At the r²SCAN level, the neutral Se(i) defect in trigonal WVS3Se (space group P3m1, No. 156) (36-atom cell) shows a density of states within about 0.4 eV of the Fermi energy of 0.225 states/eV per atom, a spin polarization ratio near the Fermi energy of -37.34 %, a net magnetic moment of the simulation cell (spin only) of 5.477 μB and a maximum atom-resolved spin moment of 0.882 μB.
At the r²SCAN level, the Al(Fe) defect in tetragonal CaMnFeSi2 (space group I-4m2, No. 119) (1 in 5) shows a density of states within about 0.4 eV of the Fermi energy of 0.521 states/eV per atom, a spin polarization ratio near the Fermi energy of -4.49 %, a net magnetic moment of the simulation cell (spin only) of 21.59 μB and a maximum atom-resolved spin moment of 3.147 μB.
According to PBEsol, the neutral N(i) defect in tetragonal Sc4ZrCu (space group P4/mmm, No. 123) (24-atom cell) has a density of states within about 0.4 eV of the Fermi energy of 1.227 states/eV per atom.
According to HSE06, the Ta(Ti) defect (14-fold site) in tetragonal Ti3Ru (space group P4/mmm, No. 123) (1 in 24) has a density of states within about 0.4 eV of the Fermi energy of 0.772 states/eV per atom.
According to r²SCAN, trigonal Y3PBi2 (space group P-3m1, No. 164) has a density of states within about 0.4 eV of the Fermi energy of 0.171 states/eV per atom.
At the r²SCAN level, the Al(Sn) defect (site 1 of 3) in orthorhombic Ba2AgIn3Sn4 (space group C222, No. 21) (1 in 12) shows a density of states within about 0.4 eV of the Fermi energy of 0.299 states/eV per atom.
According to PBEsol, tetragonal VFe4S4 (space group I4/m, No. 87) has a density of states within about 0.4 eV of the Fermi energy of 0.848 states/eV per atom, a spin polarization ratio near the Fermi energy of -7.72 %, a maximum atom-resolved spin moment of 0.897 μB and an alloy formation enthalpy from the I4/m parent compounds V5S4 and Fe5S4 of 37.98 meV atom⁻¹.
At the PBEsol level, a neutral Ga vacancy in SrPt3Ga2 (space group P6/mmm) (36-atom cell) shows a density of states within about 0.4 eV of the Fermi energy of 0.336 states/eV per atom.
At the LDA level, a neutral Pd-on-Sn antisite in LaPdSn (space group P31m) (27-atom cell) shows a density of states within about 0.4 eV of the Fermi energy of 0.512 states/eV per atom.
At the LDA level, Sb substituting for Co in VCo3 (space group Pm-3m) (1 in 24) shows a density of states within about 0.4 eV of the Fermi energy of 0.981 states/eV per atom.
According to PBEsol, rhombohedral Mo3Si5C8 (space group R3m, No. 160) has a density of states within about 0.4 eV of the Fermi energy of 0.364 states/eV per atom.
At the optB88-vdW level, rhombohedral perovskite LaCuO3 shows a density of states within about 0.4 eV of the Fermi energy of 0.244 states/eV per atom.
According to MS-B86bl, the Re(Ti) defect (site 1 of 2) in tetragonal TiAl3 (space group I4/mmm, No. 139) (12.5% Re) has a density of states within about 0.4 eV of the Fermi energy of 0.428 states/eV per atom.
According to r²SCAN-L, Zr3NbCo8 (space group R3m) has a density of states within about 0.4 eV of the Fermi energy of 1.312 states/eV per atom.
At the PBEsol level, the Ru(Sb) defect in enargite-type Cu3SbS4 (1 in 4) shows a density of states within about 0.4 eV of the Fermi energy of 0.356 states/eV per atom.
According to PBEsol, orthorhombic CaMgFe6O10 (space group Amm2, No. 38) has a density of states within about 0.4 eV of the Fermi energy of 0.607 states/eV per atom, a spin polarization ratio near the Fermi energy of -78.72 % and a maximum atom-resolved spin moment of 3.650 μB.
Measurements on CeRh3B2 (P6/mmm) find an ordered moment of 0.56 μB (for Ce, polarized neutron diffraction). At the OFR2 level, hexagonal CeRh3B2 (space group P6/mmm, No. 191) shows a density of states within about 0.4 eV of the Fermi energy of 0.682 states/eV per atom, a spin polarization ratio near the Fermi energy of 37.45 % and a maximum atom-resolved spin moment of 0.744 μB.
At the PBEsol level, a neutral Te vacancy (3-fold site) in Ti4SnTe8 (space group I-4m2) (26-atom cell) shows a density of states within about 0.4 eV of the Fermi energy of 0.701 states/eV per atom, a spin polarization ratio near the Fermi energy of 11.60 %, a net magnetic moment of the simulation cell (spin only) of 4.497 μB and a maximum atom-resolved spin moment of 0.631 μB.
According to r²SCAN+D3(BJ), the neutral V(O) defect in cubic Mg2Sc6CO (space group Fm-3m, No. 225) (40-atom cell) has a density of states within about 0.4 eV of the Fermi energy of 0.818 states/eV per atom.
According to vdW-DF-C09, the Mo(V) defect (site 1 of 2) in triclinic VSb2Se4 (space group P-1, No. 2) (1 in 4) has a density of states within about 0.4 eV of the Fermi energy of 0.550 states/eV per atom, a spin polarization ratio near the Fermi energy of 42.91 %, a net magnetic moment of the simulation cell (spin only) of 10.53 μB and a maximum atom-resolved spin moment of 2.597 μB.
At the HSE06 level, Co3Si (space group Fm-3m) shows a density of states within about 0.4 eV of the Fermi energy of 0.375 states/eV per atom, a spin polarization ratio near the Fermi energy of -35.92 % and a maximum atom-resolved spin moment of 1.991 μB.
At the LDA level, the Au(Co) defect (site 1 of 2) in rhombohedral Co2AgCu4 (space group R3m, No. 160) (12.5% Au) shows a density of states within about 0.4 eV of the Fermi energy of 0.742 states/eV per atom, a spin polarization ratio near the Fermi energy of -51.23 %, a net magnetic moment of the simulation cell (spin only) of 10.31 μB and a maximum atom-resolved spin moment of 1.491 μB.
At the HSE12s level, the neutral V(Ga) defect in orthorhombic BaGa2Ge2 (space group Cmcm, No. 63) (30-atom cell) shows a density of states within about 0.4 eV of the Fermi energy of 0.216 states/eV per atom.
At the WC level, tetragonal RuSn2 (space group I4/mcm, No. 140) shows a density of states within about 0.4 eV of the Fermi energy of 0.667 states/eV per atom.
At the AM05 level, Ta2MoCo9 (space group P-3m1) shows a density of states within about 0.4 eV of the Fermi energy of 1.002 states/eV per atom.
At the r²SCAN level, the neutral V(N) defect (next to 2 Ti and 4 Zr) in tetragonal ZrTi2N3 (space group I4/mmm, No. 139) (30-atom cell) shows a density of states within about 0.4 eV of the Fermi energy of 0.413 states/eV per atom.
At the HSE12 level, Pt substituting for Ag in Ru6IrAg (space group P4/mmm) (1 in 4) shows a density of states within about 0.4 eV of the Fermi energy of 0.743 states/eV per atom.
At the LDA level, the neutral As(i) defect in orthorhombic LaY3As4 (space group Cmmm, No. 65) (48-atom cell) shows a density of states within about 0.4 eV of the Fermi energy of 0.165 states/eV per atom.
According to r²SCAN, the Ni(Co) defect in tetragonal Mo2IrCo (space group P4/mmm, No. 123) (1 in 8) has a density of states within about 0.4 eV of the Fermi energy of 0.720 states/eV per atom.
At the MVS level, the neutral V(W) defect in cubic WPdNi4 (space group F-43m, No. 216) (24-atom cell) shows a density of states within about 0.4 eV of the Fermi energy of 1.048 states/eV per atom.
At the HSE06 level, the Mn(Ti) defect in orthorhombic TiRhAs (space group Pnma, No. 62) (1 in 8) shows a density of states within about 0.4 eV of the Fermi energy of 0.300 states/eV per atom, a spin polarization ratio near the Fermi energy of 14.72 %, a net magnetic moment of the simulation cell (spin only) of 3.206 μB and a maximum atom-resolved spin moment of 4.284 μB.
At the MS-PBEl level, Cu3BiSe4 (space group Pmn21) shows a density of states within about 0.4 eV of the Fermi energy of 0.606 states/eV per atom.